Simulation summary

Q: What does SevenNet-0 (machine-learned potential) give for Mn$_4$CdMgTe$_6$ [P3m1, #156] (remark: not the ground state; without LO-TO splitting)?
A: The highest-frequency Γ mode without LO–TO splitting is 244 cm^-1.

Q: What does PBEsol give for VSe$_2$ (vanadium diselenide) [Pbca, #61] (remark: without LO-TO splitting)?
A: The highest-frequency Γ mode without LO–TO splitting is 266 cm^-1.

Task: estimate the SevenNet-0+D3(BJ) (machine-learned potential) result for Sb2OSSe [No. 12].
Answer: average volume per atom 22.1 Å³/atom

Q: What does PET-OMAD-S (machine-learned potential) give for Mg$_2$CaS$_3$ [C2/m, #12]?
A: The average volume per atom is 18.9 Å³/atom.